compound & space group & case & functional & remark & E$_{form}$ [eV/atom] \\
\hline
MnPb$_{2}$Se$_{2}$Te & P3m1 & - & DFT-PBEsol & - & -0.34 \\
Zn$_{2}$HgCdTe$_{4}$ & P3m1 & 2 + 2 superlattice & MACE-MPA-0 (machine-learned potential) & - & -0.40 \\
PtBaAs & P6$_{3}$/mmc & - & DFT-PBEsol & doubtful: it includes the strain energy of another functional's geometry & -0.97 \\
ZnHgSe$_{2}$ & P6$_{3}$mc & - & DFT-PBE & - & -0.42 \\
rhombohedral AlBiO$_{3}$ & - & - & DFT-r2SCAN & - & -2.34 \\
NaAgCl2 & P4/mmm & 1 + 1 superlattice & DFT-PBEsol & - & -1.13 \\
PdCo4 & C2/m & - & DFT-PBEsol & - & 0.07 \\
InYN$_{2}$ & R$\bar{3}$m & - & PET-MAD-S 1.6 (machine-learned potential) & - & -1.00 \\
InAlCa & P$\bar{4}$m2 & 2 + 2 superlattice & DFT-r2SCAN & - & -0.39 \\
Mo$_{4}$NbTaTi$_{2}$ & P2/m & 1 + 1 superlattice & DFT-PBE & - & -0.07 \\
SbGaSe$_{2}$Te & - & nanosheet & DFT (LDA) & doubtful: it includes the strain energy of another functional's geometry & -0.20 \\
SnInAu$_{3}$Ag$_{3}$ & P$\bar{6}$m2 & 1 + 1 superlattice & DFT-PBEsol & - & -0.09 \\